gas-phase dissociative electron attachment e⁻ + PhPO3H2 → C6H6O2P⁻ (SMILES O=[P](O)c1ccccc1) + OH, parent molecule: phenylphosphonic acid / ωB97M-V//ωB97X-D3(BJ) (remark: not checked against measurements) / thermochemical threshold at 0 K: 2.91 eV